{"formula": "Rh3Ru(100)", "sg": "I4/mmm", "case": "film thickness 7.5 Å", "xc": "r²SCAN", "average nearest-neighbor distance ⟨dNN⟩ [Å]": 2.587, "vertical distance between the film's topmost and bottommost nuclei [Å]": 5.650, "minimum nearest-neighbour distance [Å]": 2.562}
{"formula": "Mg2LaPd", "sg": "Cmcm", "case": "(100) surface, 10.7 Å film", "xc": "r²SCAN", "average nearest-neighbor distance ⟨dNN⟩ [Å]": 2.797, "vertical distance between the film's topmost and bottommost nuclei [Å]": 8.702, "minimum nearest-neighbour distance [Å]": 2.688}
{"formula": "NiPt2Y3(010)", "sg": "P21/m", "case": "film thickness 8.7 Å", "xc": "r²SCAN", "average nearest-neighbor distance ⟨dNN⟩ [Å]": 2.727, "vertical distance between the film's topmost and bottommost nuclei [Å]": 6.446, "minimum nearest-neighbour distance [Å]": 2.554}
{"formula": "AlPt2Y(11-20)", "sg": "R-3m", "case": "film thickness 4.3 Å", "xc": "r²SCAN", "average nearest-neighbor distance ⟨dNN⟩ [Å]": 2.570, "vertical distance between the film's topmost and bottommost nuclei [Å]": 2.217, "minimum nearest-neighbour distance [Å]": 2.484}